alpha-GeSe in Pnma, Sb on Ge's site
functional: hybrid DFT (HSE06)
remark: this method missed its lab check
transition level below conduction band (+1/-1): 0.24 eV

amorphous InZnO_x (In/Zn = 2/1), Zn atom (bonded to 4 O; 3.73 Å from the defect) at an O vacancy holding two H (charge 0; as two H on metals; the missing O was bonded to 4 In; nearest metals In at 2.1 Å, In at 2.3 Å, In at 2.4 Å, In at 2.8 Å and Zn at 3.7 Å)
functional: DFT (r2SCAN)
remark: such values missed their lab check; a learned potential made the glass
quadrupole coupling C_Q of ⁶⁷Zn: 25.8 MHz
field-gradient asymmetry η: 0.26